Computed values

PBEsol run on Zr₄C₃O in Cmmm finished: electrical resistivity at 300 K = 16.2 micro-ohm cm